{"compound": "Fm-3m Au(111) on Pnma SrCaSi(100)", "method": "r2SCAN+rVV10", "remark": "this method failed a lab check: work of separation", "ideal work of separation (W_sep) [J m-2]": 1.95}
{"compound": "P (010)/Si (110) stack, coincidence cell 3", "method": "r2SCAN+rVV10", "ideal work of separation (W_sep) [J m-2]": 0.845, "shortest interfacial contact distance [Å]": 2.32, "interfacial dipole energy [eV]": 0.419}